Calculated properties

r²SCAN+rVV10 run on Ru(10-10) with a terrace Cl density of 6.5 per nm², etch step *RuO2Cl + *Cl → RuO2Cl2(g) (the Ru is an adatom, and takes Cl from the terrace), simulation cell with a 0.92 nm² cross-section parallel to the surface (remark: r2SCAN+rVV10's magnetism here may be an artefact; the saddle may be that of another motion) finished: ruthenium-chlorine distance in the transition-state geometry, for the bond that forms = 2.38 Å, r‡(Ru-Cl), shorter of two cleaved bonds = 2.75 Å, Ru-Cl distance at the transition state, a bond that the reaction breaks, longer of two = 3.93 Å, lower bound on the barrier's imaginary frequency along the reaction coordinate at the transition state = 55 cm-1